NaMnCl4 (space group #14) by r2SCAN+U → formation energy per atom -1.5 eV per atom
Sr2LuSbO6 (space group Fm-3m) by r2SCANh → formation energy per atom -2.9 eV per atom
Na2Bi2Ga2O7 (space group P-3) by r2SCAN → formation energy per atom -1.7 eV per atom
ZrIrBe4 (space group #216) by r2SCAN → formation energy per atom -0.5 eV per atom
Mg3MnO4 (space group #166) by r2SCAN+U → formation energy per atom -2.8 eV per atom
CaEu2Cl6 (space group #147) by r2SCAN → formation energy per atom -2.7 eV per atom
GaSbO4 (space group Pnc2) by r2SCAN+rVV10 → formation energy per atom -1.9 eV per atom
Ba2LaSbO6 (space group C2/m) by r2SCAN → formation energy per atom -2.9 eV per atom